Simulation summary

According to r²SCAN+SOC, a Ge-for-Si substitution (Ge_Si) in cubic Sc4Si3 (space group I-43d, no. 220) (on 1 of 12 sublattice sites) has a substitution energy E_sub of -0.4 eV.

According to MACE-MPA-0 (machine-learned potential), a neutral Sr-on-Ba antisite in BaSrZn2 (space group P4/mmm) (32-atom cell, from the pure elements) has a formation energy E_f of 0.0 eV.

At the rev-vdW-DF2 level, a (110) film of Pd2Cr3 (~8 Å thick) shows a calculated band gap of 0.0 eV.

According to PBEsol+DMFT, Co8AlB3 (space group P422) has a largest local d moment surviving at long times in the paramagnet of 0.481 Bohr magnetons, a largest instantaneous d-shell moment m_inst of 1.492 Bohr magnetons and a quasiparticle mass renormalization of 1.827.

According to DFT-PBEsol, the (001) surface of PtAg8 (space group I4/mmm) (4.0 Å film) has a surface energy of 1.2 J/m^2.

At the WC level, orthorhombic InZr4Sc (space group Cmmm, no. 65) shows a density of states within about 0.2 eV of the Fermi energy of 1.171 states/eV per atom.

At the DFT-r2SCAN level, CdMg3ZnO5 (space group P1) shows a cell volume per atom of 13 Å³/atom.

At the r²SCAN+SOC level, a (11-20) slab of trigonal Th2N2S (space group P-3m1, no. 164) (t_film = 15.9 Å) shows a calculated band gap of 1.7 eV.

According to DFT-HSE06, a neutral interstitial F atom (F_i) in rhombohedral CoLa2Ba2Te2O12 (space group R-3, no. 148) (supercell of 38 atoms) (remark: doubtful) has a calculated largest gap near E_F of 1.014 eV.

According to DFT-r2SCAN, a neutral interstitial Li atom (Li_i) in monoclinic AlGaBP3 (space group Cm, no. 8) (36 atoms per supercell, pure elements as reference) has a formation energy E_f of 0.9 eV.

According to DFT-HSE06, a (001) slab of tetragonal Co8W (space group I4/mmm, no. 139) (t_film = 5.2 Å) has a density of states within about 0.2 eV of the Fermi energy of 0.317 states/eV per atom, a spin polarization ratio near the Fermi energy of 30.42 % and a max. atomic spin moment m_s of 1.995 Bohr magnetons.

At the HSEsol level, a neutral vacancy on the Te sublattice (V_Te) (site 2 of 2) in triclinic La6Sb2AsTe3 (space group P-1, no. 2) (supercell of 36 atoms) shows a density of states within about 0.4 eV of the Fermi energy of 0.386 states/eV per atom.